C6H18B3Cl6N3Si3 (R3c) by r²SCAN+rVV10 shifted to the HSE06 gap => refractive index at 589 nm (across c) 1.69, refractive index at 589 nm (along c) 1.61
Pu2Ba3LiO9 (Cm) by r²SCAN shifted to the HSE06 gap => refractive index at 589 nm (at 18° from a) 2.16, refractive index at 589 nm (along b) 2.16, refractive index at 589 nm (at 18° from c) 2.21
xenotime-type HoAsO4 by r²SCAN shifted to the HSE06 gap => refractive index at 589 nm (across c) 1.78, refractive index at 589 nm (along c) 1.88
Sr2V2O13Se3 (P2_1/c) by r²SCAN shifted to the HSE06 gap => refractive index at 589 nm (along b) 1.89, refractive index at 589 nm (at 26° from c) 1.92, refractive index at 589 nm (at 33° from a) 2.03
Ta2K2O3F6 (Pnma) by r²SCAN shifted to the HSE06 gap => refractive index at 589 nm (along a) 1.65, refractive index at 589 nm (along b) 1.69, refractive index at 589 nm (along c) 1.65
C7H7ClN4 (P21/c) by r²SCAN+rVV10 shifted to the HSE06 gap => refractive index at 589 nm (at 5° from c) 1.59, refractive index at 589 nm (along b) 1.74, refractive index at 589 nm (nearly perpendicular to the bc plane) 1.83
InBiSr2O6 (P2_1/c) by r²SCAN shifted to the HSE06 gap => refractive index at 589 nm (along c) 2.30, refractive index at 589 nm (along b) 2.30, refractive index at 589 nm (perpendicular to the bc plane) 2.31
AuRbPSe2S (C2/m) by r²SCAN+rVV10 shifted to the HSE06 gap => refractive index at 589 nm (at 13° from a) 2.45, refractive index at 589 nm (at 12° from c) 2.62, refractive index at 589 nm (along b) 2.83
C16H12N2 (P21/c) by r²SCAN+rVV10 shifted to the HSE06 gap => refractive index at 589 nm (at 15° from c) 1.59, refractive index at 589 nm (along b) 1.81, refractive index at 589 nm (at 43° from a) 2.21
Ag(C6H6N4)(PF6) (P-1) by r²SCAN+rVV10 shifted to the HSE06 gap => refractive index at 589 nm (at 39° from c) 1.51, refractive index at 589 nm (at 51° from c) 1.75, refractive index at 589 nm (at 30° from b) 1.84
C2H6CsNO4S2 (P2_1/c) by r²SCAN+rVV10 shifted to the HSE06 gap => refractive index at 589 nm (at 3° from c) 1.59, refractive index at 589 nm (along b) 1.61, refractive index at 589 nm (nearly perpendicular to the bc plane) 1.64
PaCo3Na4O8 (C2/m) by r²SCAN+U shifted to the HSE06 gap => refractive index at 589 nm (at 18° from c) 1.90, refractive index at 589 nm (along b) 2.06, refractive index at 589 nm (at 16° from a) 2.45
SrCaNiP2O8 (P-1) by r²SCAN+U shifted to the HSE06 gap => refractive index at 589 nm (at 9° from b) 1.68, refractive index at 589 nm (at 17° from c) 1.70, refractive index at 589 nm (at 28° from a) 1.71
GdAsTe (Pnma) by r²SCAN+rVV10 shifted to the HSE06 gap => refractive index at 589 nm (along a) 4.60, refractive index at 589 nm (along b) 4.54, refractive index at 589 nm (along c) 3.74
CaMn2(P2O7)2 (P1) by r²SCAN+U shifted to the HSE06 gap => refractive index at 589 nm (perpendicular to the ab plane) 1.65, refractive index at 589 nm (at 25° from b) 1.84, refractive index at 589 nm (at 18° from a) 1.88
Ta4Li2O11 (R-3c) by r²SCAN shifted to the HSE06 gap => refractive index at 589 nm (across c) 2.11, refractive index at 589 nm (along c) 2.18
BiSe2 (C2/m) by r²SCAN+rVV10 shifted to the HSE06 gap => refractive index at 589 nm (along b) 4.45, refractive index at 589 nm (nearly perpendicular to the ab plane) 4.22, refractive index at 589 nm (at 4° from a) 5.61
CuYCaTe3 (P2_1/m) by r²SCAN+rVV10 shifted to the HSE06 gap => refractive index at 589 nm (at 30° from c) 3.11, refractive index at 589 nm (at 42° from a) 3.38, refractive index at 589 nm (along b) 3.41
C3H6Cl4CuN2O (P2_1/c) by r²SCAN+rVV10 shifted to the HSE06 gap => refractive index at 589 nm (at 26° from c) 1.66, refractive index at 589 nm (along b) 1.78, refractive index at 589 nm (at 34° from a) 1.84
PaAgTl2Te4 (P2/m) by r²SCAN shifted to the HSE06 gap + SOC => refractive index at 589 nm (at 32° from a) 3.64, refractive index at 589 nm (along b) 3.74, refractive index at 589 nm (at 14° from c) 4.36
UCe2Rb2S6 (C2/m) by r²SCAN+rVV10 shifted to the HSE06 gap => refractive index at 589 nm (perpendicular to the ab plane) 1.93, refractive index at 589 nm (at 42° from a) 2.10, refractive index at 589 nm (at 42° from b) 2.10
C14H16CdCl4N2 (P21/c) by r²SCAN+rVV10 shifted to the HSE06 gap => refractive index at 589 nm (nearly perpendicular to the ab plane) 1.72, refractive index at 589 nm (along b) 1.73, refractive index at 589 nm (at 3° from a) 2.21
Ho2CaS4 (Pnma) by r²SCAN shifted to the HSE06 gap => refractive index at 589 nm (along a) 2.50, refractive index at 589 nm (along b) 2.53, refractive index at 589 nm (along c) 2.43
C15H14F2N2Si (P-1) by r²SCAN+rVV10 shifted to the HSE06 gap => refractive index at 589 nm (at 7° from a) 1.63, refractive index at 589 nm (at 27° from b) 1.90, refractive index at 589 nm (at 36° from c) 2.58
Bi11O16(PO4) (P1) by r²SCAN shifted to the HSE06 gap => refractive index at 589 nm (at 47° from b) 2.30, refractive index at 589 nm (at 51° from c) 2.35, refractive index at 589 nm (at 43° from a) 2.43
In6CdBr8 (R-3) by r²SCAN+rVV10 shifted to the HSE06 gap => refractive index at 589 nm (across c) 2.50, refractive index at 589 nm (along c) 2.58
BaZn(SeO3)2 (P21/c) by r²SCAN shifted to the HSE06 gap => refractive index at 589 nm (at 33° from c) 1.81, refractive index at 589 nm (along b) 1.82, refractive index at 589 nm (at 30° from a) 1.87
PuMgTlO6 (P4_2nm) by r²SCAN shifted to the HSE06 gap => refractive index at 589 nm (across c) 2.57, refractive index at 589 nm (along c) 2.64
Rb5CuO5C (Pmm2) by r²SCAN shifted to the HSE06 gap => refractive index at 589 nm (along a) 1.61, refractive index at 589 nm (along b) 1.69, refractive index at 589 nm (along c) 1.67
CrNiMg6O8 (P4/mmm) by r²SCAN+U shifted to the HSE06 gap => refractive index at 589 nm (across c) 1.83, refractive index at 589 nm (along c) 2.24
V2SmRb3O8 (P-3m1) by r²SCAN shifted to the HSE06 gap => refractive index at 589 nm (across c) 1.84, refractive index at 589 nm (along c) 1.89
PuAg2PmO6 (R-3) by r²SCAN shifted to the HSE06 gap => refractive index at 589 nm (across c) 2.90, refractive index at 589 nm (along c) 2.79